{"formula": "Cd4S2SeTe (0 1 0) surface", "sg": "Cm", "case": "8.6 Å film", "xc": "HSE06@PBE", "computed smallest direct gap [eV]": 2.279}